At the r2SCAN+rVV10 level, Sc2Pd2Ge3 [No. 63] (remark: doubtful: it includes the strain energy of another functional's geometry) shows a ΔEf of -0.80 eV per atom.
According to MACE-MPA-0 (machine-learned potential), Mn3Ga4 [No. 71] has a polycrystalline shear modulus in the Voigt-Reuss-Hill approximation of 39.69 GPa, a Hill-averaged Young's modulus of 102.7 GPa, a Poisson's ratio (Hill) of 0.293, a longitudinal acoustic velocity (polycrystalline average) of 4.315 km s⁻¹, an isotropic aggregate VS of 2.333 km s⁻¹ and a Debye temperature (elastic) of 318.4 K.